- IrTi2S6 in No. 12: r²SCAN+rVV10 nearest neighbours (Ti–S) 2.34 Å, nearest neighbours (Ir–S) 2.39 Å
- MgLaH5 in No. 63: r2SCAN theoretical band gap 2.11 eV
- Zn5Au4Ti in No. 123: r2SCAN site moments (Ti) 0.78 μB
- Ga8Ir2Rh in No. 12: r2SCAN interband ε2 (0.5 eV) 51, interband ε2 (0.75 eV) 44, interband ε2 (1 eV) 38, interband ε2 (1.25 eV) 26, interband ε2 (1.5 eV) 24, interband ε2 (2 eV) 19